Compound, System, Theory, Bond length C-C (at the defect) [Å], Bond length P-C (the shortest at the defect) [Å], Net spin moment [μB]
4H-silicon carbide, "C–P complex (Cᵢ–P_{Si}), 4H polytype, charge state -1, C1 symmetry, close to Cs", DFT (r2SCAN), 1.452, 1.625, 0